First-principles data

r2SCAN with HSE06's shift run on amorphous tin aluminum gallium zirconium oxide (Sn0.62Al0.25Ga0.08Zr0.05O1.835) (remark: a learned potential made the glass) finished: calculated Tauc gap = 2.80 eV, refractive index at 633 nm = 1.991